Simulation summary

| Compound | System | Theory | Remark | Result |
|---|---|---|---|---|
| initially bare β-Si3N4(10-10), then modified (2 N replaced by 3 O: 3.0 per nm²) | recoil ejection of SiO from the surface, kick along the outward normal to the group SiO as a whole with ligands that it shared with its neighbours, which has 2 Si-N, 1 Si-O and 1 O-Si bonds to the surface and whose Si lies 0.88 Å below the highest atom, 1.32 nm² cell at 0 K, one trajectory after a recoil of 13.9 eV, the departing fragment being the kicked atoms with any ligands that hung on them, less any that have broken away | r²SCAN molecular dynamics | - | rise of the departing fragment (at 7.15 fs) 0.53 Å; rise of the departing fragment (at 15.75 fs) 1.05 Å; rise of the departing fragment (at 27.02 fs) 1.55 Å; rise of the departing fragment (at 43.82 fs) 2.05 Å; rise of the departing fragment (at 63.62 fs) 2.54 Å; rise of the departing fragment (at 86.82 fs) 3.00 Å |
| initially bare amorphous InGaZnO4, then modified (added HCl: 6.0 per nm²) | recoil ejection of GaCl from the surface, kick along the outward normal to the group GaCl as a whole with ligands that it shared with its neighbours, which has 4 Ga-O and 1 Cl-Zn bonds to the surface and whose Ga lies 3.52 Å below the highest atom, 1.16 nm² cell at 0 K, one trajectory after a recoil of 14.28 eV, the departing fragment being the kicked atoms with any ligands that hung on them, less any that have broken away | r²SCAN molecular dynamics | may be off, as the trajectory didn't conserve energy well; a learned potential made the glass | rise of the departing fragment (at 10.3 fs) 0.52 Å; rise of the departing fragment (at 20.8 fs) 1.01 Å; rise of the departing fragment (at 32.8 fs) 1.50 Å; rise of the departing fragment (at 47.8 fs) 2.03 Å; rise of the departing fragment (at 64.3 fs) 2.51 Å; rise of the departing fragment (at 83.8 fs) 3.02 Å |
| hydroxylated wurtzite ZnO(0001), with 5.6 bridging OH per nm² | recoil ejection of Zn from the surface, kick along the outward normal to the Zn atom, which has 4 Zn-O bonds to the surface and lies 2.37 Å below the highest atom, 1.08 nm² cell at 0 K, one trajectory after a recoil of 12.24 eV, the departing fragment being the kicked atoms with any ligands that hung on them, less any that have broken away | r²SCAN molecular dynamics | - | rise of the departing fragment (at 8.8 fs) 0.52 Å; rise of the departing fragment (at 17.8 fs) 1.01 Å; rise of the departing fragment (at 28.23 fs) 1.50 Å; rise of the departing fragment (at 41.73 fs) 2.04 Å; rise of the departing fragment (at 56.73 fs) 2.55 Å; rise of the departing fragment (at 73.23 fs) 3.04 Å |